| formula | space group | method | result |
|---|---|---|---|
| Ta4ZnAlC2 | P-6m2, hexagonal | DFT (r2SCAN) | avg. Bader vol. (Ta) 14.5 Å3; avg. Bader vol. (Zn) 17.5 Å3; avg. Bader vol. (Al) 16.9 Å3; avg. Bader vol. (C) 10.9 Å3 |
| RbV3F9 | P6/mmm, hexagonal | r2SCAN+U | avg. Bader vol. (Rb) 28.9 Å3; avg. Bader vol. (V) 8.5 Å3; avg. Bader vol. (F) 15.1 Å3 |
| Cs2LaCu3F12 | R-3m, rhombohedral | DFT (r2SCAN) | avg. Bader vol. (Cs) 34.8 Å3; avg. Bader vol. (La) 17.9 Å3; avg. Bader vol. (Cu) 8.0 Å3; avg. Bader vol. (F) 14.3 Å3 |
| C8H2O3Br2 | P-1 | r2SCAN+rVV10 | avg. Bader vol. (C) 8.8 Å3; avg. Bader vol. (H) 5.5 Å3; avg. Bader vol. (O) 17.4 Å3; avg. Bader vol. (Br) 33.6 Å3 |
| Ca2Ni3Al9 | C2/c, monoclinic | DFT (r2SCAN) | avg. Bader vol. (Ca) 12.7 Å3; avg. Bader vol. (Ni) 26.5 Å3; avg. Bader vol. (Al) 12.9 Å3 |
| LiLaP4O12 | C2/c | DFT (r2SCAN) | avg. Bader vol. (Li) 3.1 Å3; avg. Bader vol. (La) 18.2 Å3; avg. Bader vol. (P) 2.8 Å3; avg. Bader vol. (O) 16.5 Å3 |
| NbV4Mn5 | P4/mmm | DFT (r2SCAN) | avg. Bader vol. (Nb) 17.3 Å3; avg. Bader vol. (V) 11.5 Å3; avg. Bader vol. (Mn) 14.8 Å3 |
| KLaCr2O8 | P21/c, monoclinic | DFT (r2SCAN) | avg. Bader vol. (K) 19.0 Å3; avg. Bader vol. (La) 17.9 Å3; avg. Bader vol. (Cr) 7.2 Å3; avg. Bader vol. (O) 16.1 Å3 |
| cubic ReO3 | Pm-3m | DFT (r2SCAN) | avg. Bader vol. (Re) 9.2 Å3; avg. Bader vol. (O) 13.8 Å3 |
| La3Pd4Pt2Si6 | P4mm, tetragonal | DFT (r2SCAN) | avg. Bader vol. (La) 20.4 Å3; avg. Bader vol. (Pd) 19.8 Å3; avg. Bader vol. (Pt) 24.3 Å3; avg. Bader vol. (Si) 14.3 Å3 |
| CsPbGaTe3 | Cmcm, orthorhombic | r2SCAN+rVV10 | avg. Bader vol. (Cs) 40.2 Å3; avg. Bader vol. (Pb) 26.4 Å3; avg. Bader vol. (Ga) 18.2 Å3; avg. Bader vol. (Te) 47.6 Å3 |
| Co2MoGa | Fm-3m | DFT (r2SCAN) | avg. Bader vol. (Co) 11.9 Å3; avg. Bader vol. (Mo) 14.2 Å3; avg. Bader vol. (Ga) 12.2 Å3 |
| Fr2CeAgI6 | Fm-3m, cubic | r2SCAN+U | avg. Bader vol. (Fr) 49.8 Å3; avg. Bader vol. (Ag) 20.8 Å3; avg. Bader vol. (Ce) 22.1 Å3; avg. Bader vol. (I) 53.4 Å3 |
| Sr3Pd2Ge4 | C2/m, monoclinic | DFT (r2SCAN) | avg. Bader vol. (Sr) 19.9 Å3; avg. Bader vol. (Pd) 27.4 Å3; avg. Bader vol. (Ge) 26.8 Å3 |
| Y2Co2In | C2/c, monoclinic | DFT (r2SCAN) | avg. Bader vol. (Y) 16.7 Å3; avg. Bader vol. (Co) 21.0 Å3; avg. Bader vol. (In) 26.7 Å3 |
| Ta10Al6B | P-31m, trigonal | DFT (r2SCAN) | avg. Bader vol. (Ta) 17.9 Å3; avg. Bader vol. (Al) 14.1 Å3; avg. Bader vol. (B) 13.1 Å3 |
| C3H7CoNO7 | P212121, orthorhombic | r2SCAN+U+rVV10 | avg. Bader vol. (N) 12.1 Å3; avg. Bader vol. (H) 3.9 Å3; avg. Bader vol. (Co) 9.2 Å3; avg. Bader vol. (C) 6.3 Å3; avg. Bader vol. (O) 15.7 Å3 |
| Ti2WRu | P4/mmm, tetragonal | DFT (r2SCAN) | avg. Bader vol. (Ti) 9.5 Å3; avg. Bader vol. (W) 21.4 Å3; avg. Bader vol. (Ru) 20.1 Å3 |
| C7H8BrCuNO | P-1, triclinic | r2SCAN+rVV10 | avg. Bader vol. (N) 12.3 Å3; avg. Bader vol. (H) 6.0 Å3; avg. Bader vol. (Cu) 13.3 Å3; avg. Bader vol. (C) 9.7 Å3; avg. Bader vol. (O) 12.8 Å3; avg. Bader vol. (Br) 37.9 Å3 |
| FeNiP | I-4m2 | DFT (r2SCAN) | avg. Bader vol. (Fe) 10.6 Å3; avg. Bader vol. (Ni) 11.3 Å3; avg. Bader vol. (P) 14.4 Å3 |
| B8O | Cm, monoclinic | DFT (r2SCAN) | avg. Bader vol. (B) 6.9 Å3; avg. Bader vol. (O) 11.2 Å3 |
| La4Co3Ge8 | Pmm2, orthorhombic | DFT (r2SCAN) | avg. Bader vol. (La) 21.8 Å3; avg. Bader vol. (Co) 14.4 Å3; avg. Bader vol. (Ge) 22.1 Å3 |
| Rb4HCl2F | P2/m, monoclinic | r2SCAN+rVV10 | avg. Bader vol. (Rb) 28.8 Å3; avg. Bader vol. (H) 20.6 Å3; avg. Bader vol. (Cl) 37.8 Å3; avg. Bader vol. (F) 20.3 Å3 |
| In7Cr9S24 | Cm, monoclinic | DFT (r2SCAN) | avg. Bader vol. (In) 17.4 Å3; avg. Bader vol. (Cr) 9.8 Å3; avg. Bader vol. (S) 25.8 Å3 |